With r2SCAN50, we obtain for In3P2As (Pmm2) a calculated smallest direct gap of 3.210 eV.
With DFT-LDA, we obtain for CsRbNaAlH6 (F-43m) (+1% biaxial strain in the (001) plane, other dimensions held) a calculated smallest direct gap of 2.496 eV.
With HSE06+D3(BJ), we obtain for SbS2 (C2) a calculated smallest direct gap of 1.785 eV.
With hybrid DFT (HSE06), we obtain for ZnGeIn4O8 (R3m) a calculated smallest direct gap of 1.518 eV.
Calculations on CsI2 (cesium iodide) (C2/m) with PBE0 yield a calculated smallest direct gap of 3.315 eV.
Calculations on CaMg7O8 (calcium magnesium oxide) (P3m1) with hybrid DFT (HSE06) yield a calculated smallest direct gap of 4.938 eV.
With DFT (PBEsol), we obtain for K2AgSb (potassium silver antimonide) (Cmcm) a calculated smallest direct gap of 1.314 eV.
Calculations on Cd4S3Se (I4/mmm) with MS-PBEl yield a calculated smallest direct gap of 1.067 eV.
Calculations on delafossite CuAlO2 (R-3m) (+1% biaxial strain in the (10-10) plane) with hybrid DFT (HSE06) yield a calculated smallest direct gap of 3.998 eV.
Calculations on YSO (Cmce) with hybrid DFT (HSE06) yield a calculated smallest direct gap of 3.086 eV.
Calculations on Mg3ZnO4 (Pmmm) with DD-RSH-CAM yield a calculated smallest direct gap of 7.149 eV.
With optB88-vdW, we obtain for SnSiO4 (I-4) (at 5 GPa) a calculated smallest direct gap of 3.062 eV.